DFT results

We ran PBEsol ΔSCF on r2SCAN+rVV10 geometries on a C atom (in C2H5; bonded to 2 H and C, and to 2 Mo of the surface) of reacted GaEt3 (split into C4H10Ga (on O) and C2H5 (on Mo)) on Mo(110) surface with a 1/2 ML (2×1) oxygen overlayer in threefold sites (surface coverage 0.89 nm⁻²) (remark: its lab check passed, but had no case like this; other products may be lower) and found that its C 1s BE (vs. E_F, one-point calibration to experiment) is 283.75 eV.